{"formula": "Ir3Si", "sg": "No. 221", "xc": "SevenNet-l3i5 (machine-learned potential)", "lowest q = 0 optical phonon frequency ν_opt (minus sign if imaginary) [cm⁻¹]": -109.3}